DFT results

[r2SCAN meta-GGA] NbSiSe (P4/nmm): heat of formation = -0.75 eV per atom